r²SCAN predicts that Pt5B2 (C2/c, No. 15) has a mass density of 18.25 g/cc, an energy above the convex hull of competing phases of 72 meV per atom, an E_coh per atom of 6.01 eV per atom and a density of states at the Fermi level of 0.31 per eV per atom.
r2SCAN+rVV10 gives TlInS2-II (R-3m) a mass density of 6.69 g/cc, an energy above the convex hull of competing phases of -27 meV per atom and an E_coh per atom of 3.50 eV per atom.
r2SCAN+rVV10 predicts that GdLa2O3 (P-3m1, No. 164) has a mass density of 8.34 g/cc, an energy above the convex hull of competing phases of 15 meV per atom, an E_coh per atom of 6.67 eV per atom and a density of states at the Fermi level of 0.47 per eV per atom.
vdW-DF3-opt2 predicts that Sn4SbTe7 (P-3m1, No. 164) has a mass density of 6.44 g/cc, an energy above the convex hull of competing phases of 26 meV per atom and a density of states at the Fermi level of 0.47 per eV per atom.
r2SCAN+rVV10 predicts that cesium tungstate (C2/m, No. 12) has a mass density of 5.43 g/cc, an energy above the convex hull of competing phases of -114 meV per atom and an E_coh per atom of 5.45 eV per atom.
r2SCAN+rVV10 gives double perovskite Cs2BiCuCl6 (Fm-3m) a mass density of 4.42 g/cc, an energy above the convex hull of competing phases of 3 meV per atom and an E_coh per atom of 3.22 eV per atom.
In experiments on Bi2WO6 (Pca21), the density is 9.5 g/cm³. HSE gives bismuth tungstate (Aea2, No. 41) a mass density of 9.12 g/cc.
GGA-PBEsol gives RhBaSb2 (Cmcm, No. 63) a mass density of 7.59 g/cc, an energy above the convex hull of competing phases of -34 meV per atom and a density of states at the Fermi level of 0.49 per eV per atom.
B3LYP gives CaLu7Bi8O32 (P1) a mass density of 9.08 g/cc.
r²SCAN gives Rh4Y2Li3 (P-3m1, No. 164) a mass density of 6.88 g/cc, an energy above the convex hull of competing phases of 124 meV per atom, an E_coh per atom of 4.25 eV per atom and a density of states at the Fermi level of 0.69 per eV per atom.
r²SCAN predicts that Pt7Au (Fm-3m) has a mass density of 20.89 g/cc, an energy above the convex hull of competing phases of 32 meV per atom, an E_coh per atom of 5.37 eV per atom and a density of states at the Fermi level of 1.45 per eV per atom.
rev-vdW-DF2 gives Zr3Te2 (I4/mmm, No. 139) a mass density of 6.99 g/cc, an energy above the convex hull of competing phases of 53 meV per atom and a density of states at the Fermi level of 0.56 per eV per atom.